Simulation summary

Cu-Al compound CuAl (C2/m), (001) facet, outer planes as cut: Al/Cu/Cu/Al2Cu at depths of 0.0/1.2/1.3/2.6 Å, axes: 12.1 × 4.1 × 6.9 Å by RPBE//rev-vdW-DF2 (remark: not checked against measurements) → surface energy (at mid-range chemical potentials) 1.57 J/m2
interstitial O in non-crystalline In-Ga oxide of metal ratio In:Ga = 1:5, at a site where it relaxes in charge state 0 to a peroxide ion, with O–Ga bonds of 1.99 and 2.07 Å on one O and 1.88 and 2.34 Å on the other by HISS (remark: a learned potential made the glass; not checked against measurements, and a related check on crystals missed; a single hole may be bound too weakly; one site in one model; a lower form of another sort isn't counted) → (0/-1) charge transition level below the CBM 2.06 eV, (-1/-2) charge transition level below the CBM 2.64 eV, (0/-1) charge transition level above the VBM 2.11 eV, (-1/-2) charge transition level above the VBM 1.53 eV